Computed values

1. gamma-tantalum oxynitride: HSE06, on the structure from r2SCAN, of the electrons alone, at long wavelengths HSE06 birefringence 0.212, refractive index n (HSE06) 2.478
2. K2TeO3 in P-3, gap: HSE06, wavelength: 589, thickness: 500: r2SCAN with independent particles and HSE06's gap variation of the optical absorption onset with polarisation 0.26 eV, α at λ = 589 nm 0.00 per μm, theoretical maximum solar cell efficiency for a film 500 nm thick 0.0 %, high-frequency dielectric constant ε∞ in the independent-particle approximation 2.88, Abbe's number 30.2
3. YCo2Ge2 in I4/mmm: r2SCAN+rVV10 calculated bandgap 0.00 eV
4. Nb3C2 in Fddd: the RPA on formation and cohesion (on r2SCAN's orbitals) RPA energy of formation ΔEf -0.64 eV per atom, RPA atomization energy per atom 7.66 eV per atom